DFT results

r2SCAN meta-GGA gives Cs2ScU3O12 (R-3m) a cesium electric field gradient (Vzz) of 0.83 ×10²¹ V/m², an EFG asymmetry parameter η at the Cs site of 0.00, a size of the Cs NMR quadrupolar coupling CQ of 0.069 MHz, a highest-frequency Cs NQR line of 0.015 MHz, a scandium electric field gradient (Vzz) of 1.01 ×10²¹ V/m² and an EFG asymmetry parameter η at the Sc site of 0.00.

r2SCAN meta-GGA gives Sc10Ge3Te3 (P-62m) a formation energy from the elements of -0.92 eV per atom.

r2SCAN meta-GGA predicts that tetragonal PdRu2Y3 (P4/mmm, No. 123) (remark: metallic, and in good metals electrons carry most of the heat) has a bulk-to-shear modulus ratio of 2.37, a longitudinal sound velocity vL of 4.68 km/s, a transverse elastic wave velocity vt of 2.43 km/s, a Debye velocity of 2.72 km/s, a Debye temperature θD of 298 K and a minimum lattice contribution to the thermal conductivity of 0.72 W/m·K.

r2SCAN meta-GGA predicts that monoclinic Bi4Pt2Rh (C2/m, No. 12) has a Fermi-level density of states g(EF) in the presence of SOC of 0.48 per eV per atom.

r2SCAN+rVV10 predicts that C6H14Mo2N2O8S4Zn (P21) has a me*[100] of 25 m₀.

r2SCAN meta-GGA predicts that Ca7IrN6 (Ibam) has an elastic constant C11 of 189 GPa, an elastic constant C12 of 52.3 GPa, an elastic constant C13 of 44.7 GPa, an elastic constant C22 of 208 GPa, an elastic constant C23 of 52.0 GPa and an elastic constant C33 of 136 GPa.

r2SCAN meta-GGA gives tetragonal Au4ScLa (P4/mmm, No. 123) a La 5d PDOS at EF (states/eV/La atom) of 0.65, a La 4f PDOS at EF (states/eV/La atom) of 0.12, a Sc 3d PDOS at EF (states/eV/Sc atom) of 0.73 and an Au 5d PDOS at EF (states/eV/Au atom) of 0.042.

r2SCAN meta-GGA gives orthorhombic Ag5ScLa6 (Cmmm, No. 65) a calculated bandgap of 0.00 eV.